{"compound": "triclinic Ag4InF7", "space_group": "P-1", "method": "r2SCAN shifted to the HSE06 gap", "principal refractive index at 589 nm (axis inclined 23° to c)": 1.83, "n(589 nm) at 37° from the b axis": 1.90, "refractive index at 589 nm in a direction 17° from the a axis": 1.98}